We ran r2SCAN+rVV10 on rescaled rev-vdW-DF2 geometries on P_Mo in MoSi<sub>2</sub>(110) (tetragonal, Mo/Si termination, site depth 2.3 Å) (relaxed P position: off-site) (remark: the same calculation in rev-vdW-DF2 missed its lab check on pure metals; metastable, as a structure with a displaced host atom lies lower) and found that its E<sub>form</sub>(P_Mo) with respect to PH<sub>3</sub>(g) − 3/2 H<sub>2</sub>(g) and solid Mo is 3.92 eV and its energy change on moving the impurity to this site from an equivalent site 4.6 Å below the surface is -1.11 eV.
We ran BEEF-vdW on rescaled rev-vdW-DF2 geometries on one W atom replacing one Al atom 5.8 Å under the Al-terminated (100) face of RuAl (remark: the same calculation in rev-vdW-DF2 missed its lab check on pure metals) and found that its formation energy of substitutional W on the Al site (referenced to the elemental solids) is 0.38 eV.
We ran r2SCAN+rVV10 on rescaled rev-vdW-DF2 geometries on Co/Si-terminated CoSi(100) with one Co atom 4.3 Å below the surface replaced by Si (remark: the same calculation in rev-vdW-DF2 missed its lab check on pure metals; the slab may have a lower magnetic state; the clean slab may be magnetic) and found that its E<sub>sub</sub> (Si from Si(s), Co to FM Co(s)) is 2.59 eV.
We ran r2SCAN+rVV10 on rescaled rev-vdW-DF2 geometries on a single boron atom substituted into the iridium lattice 1.8 Å beneath the (100) face (relaxed B position: off-site) (remark: the same calculation in rev-vdW-DF2 missed its lab check on pure metals; the real surface reconstructs, unlike this one) and found that its E<sub>form</sub>(B_Ir) with respect to BH<sub>3</sub>(g) − 3/2 H<sub>2</sub>(g) and solid Ir is -1.16 eV and its energy change on moving the impurity to this site from an equivalent site 3.8 Å below the surface is -1.81 eV.
We ran r2SCAN+rVV10 on rescaled rev-vdW-DF2 geometries on I in place of one Ti atom 4.7 Å below the Si-terminated C54-TiSi2(111) surface (axes a < b < c) (remark: the same calculation in rev-vdW-DF2 missed its lab check on pure metals; the clean surface is partly reconstructed) and found that its ΔE for host + HI(g) → host with I replacing one Ti + ½ H<sub>2</sub>(g) + Ti(s) is 7.18 eV.
We ran RPBE on rescaled rev-vdW-DF2 geometries on N in place of one Ni atom 0.1 Å below the Ni/Si-terminated NiSi(010) surface (axes b < a < c, N relaxes off the site) (remark: the same calculation in rev-vdW-DF2 missed its lab check on pure metals) and found that its E<sub>sub</sub> (N from NH<sub>3</sub>(g) − 3/2 H<sub>2</sub>(g), Ni to FM bulk Ni) is 1.37 eV and its energy change on moving the impurity to this site from an equivalent site 5.0 Å below the surface is -1.86 eV.
We ran rev-vdW-DF2 on the W_Si defect in the topmost plane of the Si-terminated (10-12) surface of NbSi<sub>2</sub> (relaxed W position: off-site) (remark: this method missed its lab check on pure metals) and found that its formation energy of substitutional W on the Si site (referenced to the elemental solids) is 3.06 eV and its energy change on moving the impurity to this site from an equivalent site 4.1 Å below the surface is 0.65 eV.
We ran r2SCAN+rVV10 on rescaled rev-vdW-DF2 geometries on the S_Si defect at a site 2.1 Å beneath the Ru/Si-terminated (110) surface of CsCl-structured RuSi (remark: the same calculation in rev-vdW-DF2 missed its lab check on pure metals) and found that its substitution energy ΔE<sub>sub</sub> (S reservoir: H<sub>2</sub>S gas minus H<sub>2</sub>, Si reservoir: solid Si) is 2.19 eV and its energy change on moving the impurity to this site from an equivalent site 4.2 Å below the surface is -0.25 eV.
When Si_Mo in the outermost atomic layer of Mo(111) is calculated with r2SCAN+rVV10 on rescaled rev-vdW-DF2 geometries (remark: the same calculation in rev-vdW-DF2 missed its lab check on pure metals), the formation energy of substitutional Si on the Mo site (referenced to the elemental solids) is -1.73 eV and the energy change on moving the impurity to this site from an equivalent site 5.2 Å below the surface is -1.63 eV.
When substitutional Ag at a lattice site 3.9 Å below the stepped Ru(10-15) surface is calculated with BEEF-vdW on rescaled rev-vdW-DF2 geometries (remark: the same calculation in rev-vdW-DF2 missed its lab check on pure metals), the formation energy of substitutional Ag on the Ru site (referenced to the elemental solids) is 1.77 eV.
We ran r2SCAN+rVV10 on rescaled rev-vdW-DF2 geometries on Mo substituting for one Co atom 1.9 Å beneath the (0001) surface of ferromagnetic Co (remark: the same calculation in rev-vdW-DF2 missed its lab check on pure metals) and found that its E<sub>sub</sub> (Mo from Mo(s), Co to FM Co(s)) is 1.26 eV and its energy change on moving the impurity to this site from an equivalent site 4.0 Å below the surface is 0.04 eV.
We ran rev-vdW-DF2 on P in place of one Al atom in the top plane of the Al-terminated θ-CuAl2(001) surface (remark: this method missed its lab check on pure metals) and found that its E<sub>form</sub>(P_Al) with respect to PH<sub>3</sub>(g) − 3/2 H<sub>2</sub>(g) and solid Al is -0.33 eV and its energy change on moving the impurity to this site from an equivalent site 4.7 Å below the surface is -0.61 eV.